BiMgO2F [#99] / r2SCAN+rVV10 / volume 13.9 Å³/atom
RbCr(SO4)2 [#147], evaluated at temperature T = 600 K / r2SCAN+U / median speed (heat carriers along the best direction) 2.4 km/s / median lifetime (heat carriers along the best direction) 0.75 ps
Al2O3 [Pbca] / DFT-r2SCAN / rms displacement at 298 K (Al, a) 0.053 Å / rms displacement at 298 K (Al, b) 0.054 Å / rms displacement at 298 K (Al, c) 0.055 Å / rms displacement at 298 K (O, a) 0.055 Å / rms displacement at 298 K (O, b) 0.058 Å / rms displacement at 298 K (O, c) 0.057 Å
Sr3Ge2N2 [#11], p-type transport / r2SCAN + spin-orbit coupling (remark: The undoped crystal's own electrons and holes change the coefficient by 10 μV/K or more up to 10²¹ per cm³ at 300 K, up to 10²¹ at 600 K and up to 10²¹ at 900 K, and the second set's often at heavier doping and lower temperature too. Those values, of which some even have their sign reversed, hang on the overlap, and on giving electrons and holes the same relaxation time. r2SCAN can close a real gap. HSE06 gives these bands no gap) / Seebeck coefficient at 900 K (doping 1e+18 per cm³) -11 μV/K / Seebeck coefficient at 900 K (doping 1e+19 per cm³) -11 μV/K / Seebeck coefficient at 900 K (doping 1e+20 per cm³) -12 μV/K / Seebeck coefficient at 900 K (doping 1e+21 per cm³) -20 μV/K
Sr3In(BO3)3 [#148], electrons as charge carriers / HSE06 + spin-orbit coupling / Seebeck coefficient at 300 K (doping 1e+18 per cm³) -423 μV/K / Seebeck coefficient at 300 K (doping 1e+19 per cm³) -231 μV/K / Seebeck coefficient at 300 K (doping 1e+20 per cm³) -79 μV/K
ordered CuAlTe1.5S0.5 [#5], electrons as charge carriers / HSE06 + spin-orbit coupling / Seebeck coefficient at 600 K (doping 1e+18 per cm³) -421 μV/K / Seebeck coefficient at 600 K (doping 1e+19 per cm³) -234 μV/K / Seebeck coefficient at 600 K (doping 1e+20 per cm³) -124 μV/K
RbAu3Se2 [P-3m1] / r2SCAN+rVV10 / mean phonon frequency (Rb) 59 cm-1 / mean phonon frequency (Au) 70 cm-1 / mean phonon frequency (Se) 159 cm-1
PtGeS3 [#12], evaluated at temperature T = 600 K / r2SCAN+rVV10 / frequency below which heat is carried in 100 nm grains (50%) 77 cm-1 / frequency below which heat is carried in 100 nm grains (90%) 156 cm-1
lanthanum copper rhodium oxide (LaCu3Rh4O12) [#204] / DFT-r2SCAN / mean phonon frequency (La) 132 cm-1 / mean phonon frequency (Cu) 260 cm-1 / mean phonon frequency (Rh) 239 cm-1 / mean phonon frequency (O) 455 cm-1
BaSb2S4 [P21/c] / r2SCAN+rVV10 / rms displacement at 298 K (S, a) 0.115 Å / rms displacement at 298 K (S, b) 0.123 Å / rms displacement at 298 K (S, c) 0.136 Å
CuNiSbS3 [P212121] / r2SCAN + spin-orbit coupling (remark: The undoped crystal's own electrons and holes change the coefficient by 10 μV/K or more up to 10¹⁹ per cm³ at 600 K and up to 10²⁰ at 900 K, and the second set's often at heavier doping and lower temperature too. Those values hang on the gap, and on giving electrons and holes the same relaxation time. r2SCAN usually makes a gap too narrow. HSE06 gives these bands a gap of 1.39 eV) / undoped conductivity over relaxation time (300 K) 0.00026 ×10¹⁸ per Ω m s / undoped conductivity over relaxation time (600 K) 0.091 ×10¹⁸ per Ω m s / undoped conductivity over relaxation time (900 K) 0.77 ×10¹⁸ per Ω m s
Y4Al4O11 [Pm] / DFT-r2SCAN (remark: signs depend on the cell's orientation) / piezoelectric stress coefficient (e11) 0.24 C/m² / piezoelectric stress coefficient (e12) 0.17 C/m² / piezoelectric stress coefficient (e13) 0.36 C/m² / piezoelectric stress coefficient (e15) 0.35 C/m² / piezoelectric stress coefficient (e24) 0.26 C/m² / piezoelectric stress coefficient (e26) -0.32 C/m²
perovskite CaZrS3 / r2SCAN + spin-orbit coupling / undoped conductivity over relaxation time (900 K) 0.00072 ×10¹⁸ per Ω m s
Pr4Si3S12 [#161], evaluated at temperature T = 300 K / DFT-r2SCAN / lattice thermal conductivity within one 100 nm grain (a) 0.40 W/(m K) / lattice thermal conductivity within one 100 nm grain (b) 0.40 W/(m K) / lattice thermal conductivity within one 100 nm grain (c) 0.75 W/(m K)
Sr2CaIrO6 [P21/c] / DFT-r2SCAN / mean phonon frequency (Sr) 124 cm-1 / mean phonon frequency (Ca) 260 cm-1 / mean phonon frequency (Ir) 202 cm-1 / mean phonon frequency (O) 403 cm-1
CaIn2O4 [Cmcm], at 300 K / DFT-r2SCAN / lattice thermal conductivity 7.1 W/(m K) / isotopically pure lattice thermal conductivity 7.2 W/(m K) / lattice thermal conductivity in 100 nm grains 5.0 W/(m K) / lattice thermal diffusivity 2.7 mm²/s / isochoric heat capacity 2.68 MJ/(m³ K) / heat capacity weighted anharmonic linewidth percent of frequency 2.4